Si-I, vacancy adjacent to a Ge substitutional, net spin 1 μB at charge +1 and 0 μB at charge 0 / r²SCAN (remark: the spin is unsure; this method missed its lab check) / donor level (0/+1) above E_v: 0.07 eV / donor level (0/+1) below E_c: 0.71 eV
amorphous InGaZnO_x (In/Ga/Zn molar ratio 3/1/2), Zn atom (bonded to 4 O; 3.23 Å from the defect) at an O vacancy holding one H (charge -1; as H on metal; the missing O was bonded to 3 In and 1 Zn; nearest metals Zn at 1.7 Å, In at 2.1 Å, In at 2.4 Å, In at 2.5 Å and In at 3.5 Å) / r²SCAN (remark: not checked against measurements; a learned potential made the glass; it may ionize in a larger cell; metals trap two of the electrons, and in HSE06 such forms are almost never as stable as charge +1; without the cell's charged background, about 0.2 eV higher per unit of positive charge; with the core hole its sign may differ) / initial-state zinc 1s core-electron binding energy minus its mean value in the film without defects: -0.01 eV / initial-state zinc 1s core-electron binding energy minus that of the same atom without the defect: -0.01 eV
SiH₄* dissociation to SiH₃* + H* over Ti-precovered (17.6 nm⁻²), Si-terminated C54-TiSi₂(111), 1.36 nm² cell / r2SCAN+rVV10//rev-vdW-DF2 (remark: the same calculation in rev-vdW-DF2 missed its lab check on clean surfaces' barriers; the program warned about an electronic state; the saddle is mainly another motion than the bond's breaking) / apparent activation barrier, referenced to the gas-phase reactant: -0.46 eV
amorphous-phase InGaZnO₄, O atom (bonded to 2 In and 1 Zn at 1.91 to 2.06 Å), defect-free, quenched sample 1 / r2SCAN with semicore states (remark: such values missed their lab check; a learned potential made the glass) / ¹⁷O quadrupolar coupling constant C_Q: 6.14 MHz
bare Co(0001), ordered monolayer of the thiol C11H24OS (R-SH → RS* + ½ H2, R = 11-hydroxyundecyl) / rev-vdW-DF2 (remark: not checked against measurements; a small difference, which magnifies errors) / ΔE per added molecule (3.81 → 4.76 molecules/nm², ΔE < 0 favorable): -2.7 eV / ΔE per added molecule (4.76 → 5.44 molecules/nm², ΔE < 0 favorable): -2.9 eV
hydroxylated α-Al₂O₃(0001) termination with 15.3 μ-OH/nm², surface O atom (bonded to H and 2 Al, and to Ga of the adsorbate; donating 2 H bonds to O; level with the adsorbate-free surface's top heavy atom) beside intact adsorbed GaMe, coverage 0.73 per nm² / r2SCAN+rVV10 / bond length d(O-H): 0.98 angstrom / length of the shortest oxygen–aluminum bond: 1.85 angstrom / longest O–Al bond: 2.02 angstrom / interatomic distance of the O-Ga bond (substrate to adsorbate): 2.21 angstrom / shortest H···acceptor distance for H-bonds donated to O: 2.05 angstrom
reaction of HF with GeCl₂(OH)(OGeH₃) in water to give GeH₃(OH) and GeFCl₂(OH), undissociated molecules at 1 mol/L in pure water, no explicit solvent / ωB97M-V/SMD//B3LYP-D4 (remark: checked against only a few measurements; the continuum hydrates HF too weakly) / reaction Gibbs energy Δ_rG at 25 °C: -10.1 kJ mol⁻¹ / reaction electronic energy: -1.4 kJ mol⁻¹
wurtzite ZnO (P6₃mc), vacancy on the O sublattice, neutral, 1e20 defects/cm³ / PBEsol (partly with r2SCAN force constants) + T-matrix and Boltzmann transport (remark: the same calculation in r2SCAN missed its lab check; a lower structure may have been missed; this charge state may not be the stable one) / average rate of phonon scattering by defects at 1.5 THz: 1.7 ns⁻¹ / average rate of phonon scattering by defects at 2 THz: 9.4 ns⁻¹ / average rate of phonon scattering by defects at 3 THz: 48 ns⁻¹ / average rate of phonon scattering by defects at 4 THz: 50 ns⁻¹
CH₂CHCHCH₂O* dissociation to CH₂CHCHCH₂* + O* at the (111) surface of rhodium / harmonic transition-state theory on r2SCAN+rVV10//rev-vdW-DF2 (remark: the same calculation in rev-vdW-DF2 missed its lab check on barriers; the slab's lower magnetic state isn't used) / log10 of the forward rate constant in s⁻¹ at 200 °C: 5.5 / log10 of the forward rate constant in s⁻¹ at 300 °C: 6.9 / log10 of the forward rate constant in s⁻¹ at 400 °C: 7.9 / log10 of the reverse rate coefficient in s⁻¹ per surface site at 300 °C, for unit coverages of the reacting species: 0.5
AlN (P63mc), Sb on N's site at the I1 stacking fault on (0001), charge 0 / r²SCAN (remark: not checked against measurements) / segregation energy at the site closest to the fault plane (negative = bound): -0.334 eV / change in fault energy per 1% of sites, estimated for a dilute random solid solution: 0.0 mJ/m²
aqueous-phase scission of the titanium–oxygen bond in Ti(OH)₃-OTi(OH)₃ (a molecular model for TiO₂) by HCl, 3 further explicit waters, etchant at 1 mol/L, its parts already together, a path on which the metal first binds the new group / ωB97M-V/C-PCM//B3LYP-D4 (remark: this method missed its lab check; includes the metal's uptake of water; the metal may hold too few waters; forms with a further bridge, which can be much lower, were left out) / ΔG of the reactant complex vs. separated reactants (25 °C): -24.0 kJ mol⁻¹ / ΔG of TS1 for Ti-Cl bond formation at 25 °C with respect to the separate reactants: -22.0 kJ mol⁻¹ / relative free energy ΔG of IM1 at 25 °C (bond still intact, new ligand other than water at the metal centre, separated reactants taken as zero): -28.6 kJ mol⁻¹ / Gibbs energy ΔG of transition state 2 (transfer of hydrogen) relative to the infinitely separated reactants at 25 °C: 22.9 kJ mol⁻¹ / free energy of intermediate 2, with the bond unbroken and a new non-aqua ligand on the metal centre, relative to the isolated reactants at 25 °C: 3.3 kJ mol⁻¹ / Gibbs free energy change from the isolated reactants to transition state 3 (titanium–oxygen bond scission) at 25 °C: 21.5 kJ mol⁻¹
HfSiO4 (I41/amd), N on O's site, charge +2, spin 1/2, about C1 symmetry, nucleus: Hf with 7 O at 2.01 to 2.46 Å and 1 N at 2.19 Å, 2.19 Å from the atom with the most spin / HSE (remark: a lower, rearranged state exists; the isotropic part lacks core polarization) / A_iso(¹⁷⁷Hf): -12.6 MHz / ¹⁷⁷Hf anisotropic hyperfine parameter b (A∥ = a + 2b): -0.60 MHz
amorphous Si3N4 with 4.3 NH2 and 4.3 NH per nm², dicarbonyl(cyclopentadienyl)(ethyl)ruthenium adsorbed on a full inhibitor layer of acetylacetone (enol) (bound by Hacac + NH2* → C5H7O2* + NH3; 3.4 per nm²), 1.16 nm² cell, gas at 10 Pa / transition-state theory on optB88-vdW//r2SCAN+rVV10 (remark: not checked against measurements; one patch of a glass that a learned potential made; the slab has a lower form; with estimated vibrations) / log₁₀ of the equilibrium fractional surface coverage of the undissociated molecule at 250 °C, reactions excluded: -6.9
rutile TiO₂ with 1 Ti replaced by Dy and 1 O by F in a supercell of 8 formula units, lowest arrangement found, stress-free, space group Cm / r2SCAN+rVV10 (remark: not checked against measurements) / effective coordination number (ECoN) of Dy: 6 / largest deviation of Dy from its ideal lattice site: 0.04 angstrom / largest deviation of O from its ideal lattice site: 0.27 angstrom / largest deviation of F from its ideal lattice site: 0.06 angstrom
amorphous ternary oxide containing gallium and zinc in a mole ratio of 1 to 5, O atom (bonded to 4 Zn; 2.79 Å from the defect) at an O vacancy holding two H (charge 0; as two H on metals; the missing O was bonded to 4 Zn; nearest metals Zn at 1.7 Å, Zn at 1.8 Å, Zn at 2.8 Å, Zn at 2.9 Å and Zn at 3.7 Å) / r²SCAN (remark: not checked against measurements; a learned potential made the glass; with the core hole its sign may differ) / initial-state oxygen 1s core-electron binding energy minus its mean value in the film without defects: 0.55 eV / initial-state oxygen 1s core-electron binding energy minus that of the same atom without the defect: 0.38 eV
the aqueous reaction CH3C(O)OOH + Ge(OH)(GeH3)3 → CH3COOH + Ge(OH)(GeH3)2(OGeH3), undissociated molecules at 1 mol/L in pure water, no explicit solvent / LC-ωPBE-D3(BJ)/SMD//B3LYP-D4 (remark: checked against only a few measurements) / reaction Gibbs energy Δ_rG at 25 °C: -365.9 kJ mol⁻¹
diamond-cubic Ge (Fd-3m), interstitial Ti, net spin 2 μB at charge +2 and 3 μB at charge +1 / HSE06 + one-dimensional multiphonon theory (remark: from an extrapolated curve; such values missed their lab check badly, and real capture can be far faster) / direct non-radiative multiphonon capture cross-section for holes at room temperature, defect initially in charge state +1: 6.1e-17 cm² / direct non-radiative multiphonon capture cross-section for holes at 150 K, defect initially in charge state +1: 2.6e-17 cm² / direct non-radiative multiphonon capture cross-section for holes at 450 K, defect initially in charge state +1: 8e-17 cm² / hole trapping coefficient at room temperature via direct multiphonon emission, trap charge state +1 prior to capture: 1.2e-09 cm³/s / E_a of the hole-capture cross-section σ_p(T) around 300 K (initial charge state q = +1): 0.02 eV
loss of F⁻ from SbF₃ on gas-phase electron attachment to leave neutral SbF₂ / ωB97M-V//ωB97X-D3(BJ) (remark: not checked against measurements) / minimum energy thermochemically required for the reaction at 0 K: 1.60 eV
gaseous NiMe, name: methylnickel / PBE0-D3(BJ)//ωB97X-D3(BJ) (remark: not checked against measurements; a ground state's spin is unsure) / EA (adiabatic): 0.47 eV / vertical detachment energy of the anion: 0.52 eV
gas-phase reaction AlCl2(NHiPr) → AlCl2(NH2) + propene / transition-state theory on PBE0-D3(BJ) (remark: not checked against measurements) / common logarithm of the unimolecular rate coefficient in the high-pressure limit (s⁻¹), 200 °C: -20.4 / common logarithm of the unimolecular rate coefficient in the high-pressure limit (s⁻¹), 300 °C: -14.4 / common logarithm of the unimolecular rate coefficient in the high-pressure limit (s⁻¹), 400 °C: -10.2
gas-phase dissociative electron attachment e⁻ + SnMe(NMe2)3 → Sn(NMe2)3⁻ + CH3 / PBE0-D3(BJ)//ωB97X-D3(BJ) (remark: not checked against measurements) / minimum energy thermochemically required for the reaction at 0 K: 0.41 eV
Si at the (112̄1)[11̄00] symmetric tilt grain boundary in hcp Ru, substituting for Ru, 1.19 solute atoms per nm² / r²SCAN / shortest Si–Ru interatomic distance: 2.43 angstrom / silicon solute charge by Bader partitioning: 0.47 e / additional expansion perpendicular to the boundary plane vs. the clean boundary: -0.01 angstrom
ZrAl (Cmcm), Zr-Al divacancy / RPBE (remark: the same calculation in r2SCAN missed its lab check on diffusion in compounds) / effective formation energy at 300 °C and exact stoichiometry: 4.07 eV
the reaction CHCOH* → CCOH* + H* on Ir(211) / rev-vdW-DF2 (remark: not checked against measurements) / energy of reaction with all species adsorbed separately: -0.20 eV
[MoOF₃(OH)(H₂O)] (solvent: water), distorted octahedral, singlet / B3LYP-D4/C-PCM with no outer waters / O–H bond length for the most positively charged H: 0.976 angstrom / ZPVE: 124.8 kJ mol⁻¹ / CN(Mo): 6
bcc W Σ9(114)[11̄0] STGB (interstitial O at the boundary), one O atom per 0.21 nm² of boundary, pulled along its normal at 0 K with the lateral lattice held, 34-site bicrystal 4.5 Å across at its narrowest with boundaries 13 Å apart / RPBE (remark: not checked against measurements; a rearranged structure's, as its atoms slid first; usually a few % past an instability) / peak normal stress σ_max in an ab initio tensile test: 24.8 GPa
an isolated pair of neutral V and Pd atoms, lowest electronic state found, relative to the separate atoms / scalar-relativistic PBE0 (remark: not checked against measurements) / interatomic potential at 2 Å: -1.480 eV
reaction of adsorbed TiHCl₃ with adsorbed H to form adsorbed TiCl₃ and adsorbed H₂ on the Al-terminated (110) facet of Al₃Ti / rev-vdW-DF2 (remark: this method puts whole depositions too far uphill) / energy of reaction with all species adsorbed separately: 0.65 eV
amorphous SiO2 with 4.1 OH per nm², reaction [C4H11O2Si]* + Mo(CO)6 → [C4H11O2Si]Mo(CO)5* + CO at a full inhibitor layer of butyltrihydroxysilane (bound by Si(nBu)(OH)3 + H* → SiC4H11O2* + H2O; 2.8 per nm²), 1.45 nm² cell, gas at 10 Pa / transition-state theory on optB88-vdW//r2SCAN+rVV10 (remark: not checked against measurements; an unconfirmed saddle; one patch of a glass that a learned potential made; the separated products may be too high; the slab has a lower form; with estimated vibrations) / common logarithm of the net per-site reaction rate in s⁻¹ at 150 °C, competition from other reactions ignored: -6.2 / common logarithm of the net per-site reaction rate in s⁻¹ at 250 °C, competition from other reactions ignored: -5.1 / common logarithm of the net per-site reaction rate in s⁻¹ at 350 °C, competition from other reactions ignored: -4.3
bixbyite Sc₂O₃, B at an interstitial site, with the pure elements as reservoirs / r2SCAN with HSE06 band edges (remark: a lower state may be missing; not checked against measurements) / ΔH_f (E_F = E_VBM + E_g/2): 0.04 eV / preferred defect charge q with the electron chemical potential at mid-gap: 3 e
bare TiN(100), S atom (in F2S, which has no bond to the surface; bonded to 2 F) of reacted SF6 (split into F2S (with no bond to the surface) and 4 × F (on Ti)), coverage 0.86 per nm² / r2SCAN ΔSCF on r2SCAN+rVV10 geometries (remark: its lab check passed, but had no case like this; other products may be lower; a charge-transfer final state, so the main line may lie higher) / S 2p3/2 binding energy (referenced to the Fermi level, calibrated to one measured line): 164.82 eV
rutile TiO₂ with 1 Ti replaced by Ta and 1 O by N in a supercell of 16 formula units, lowest arrangement found, stress-free, space group Cm, the ideal rutile cell's axes a ≤ b / GGA-PBEsol (remark: the same calculation in PBEsol on the r2SCAN+rVV10 structure missed its lab check) / electronic contribution to the permittivity along a: 7.28 / high-frequency dielectric constant along b: 7.28 / optical-frequency dielectric constant for E ∥ c: 8.74